Computed values

According to HSE06, ordered Mg0.25Zn0.75Se (space group Pm) has an energy relative to the Cm order with 42% unlike pairs of -0.850 meV/atom.
At the PBEsol level, Ga2AlB2As5 (space group Cm) (Cm atomic arrangement with 50% mixed pairs) shows an energy relative to the Cm order with 42% unlike pairs of -0.032 meV/atom.
According to rev-vdW-DF2, W2MoSe3STe2 (space group P1) (P1 order with 38% unlike pairs) has an energy relative to the Cm order with 42% unlike pairs of -4.061 meV/atom.
According to HSE06, HgIn2PbI3Cl (space group P1) (Cm order with 37% unlike pairs) (remark: doubtful: it includes the strain energy of another functional's geometry) has an energy relative to the Cm order with 42% unlike pairs of 0.841 meV/atom.
At the GFN1-xTB (tight binding) level, ordered Si0.75Ge0.25C (space group P3m1) shows an energy relative to the Cm order with 42% unlike pairs of 7.949 meV/atom.
According to PBEsol0, Be2ZnCd2SSe4 (space group Cc) (P1 atomic arrangement with 58% mixed pairs) (remark: doubtful: it includes the strain energy of another functional's geometry) has an energy relative to the Cm order with 42% unlike pairs of -1.020 meV/atom.
According to LDA, ordered PbS0.625Se0.375 (space group C2/m) (C2/m atomic arrangement with 46% mixed pairs) (remark: doubtful: it includes the strain energy of another functional's geometry) has an energy relative to the Cm order with 42% unlike pairs of -1.013 meV/atom.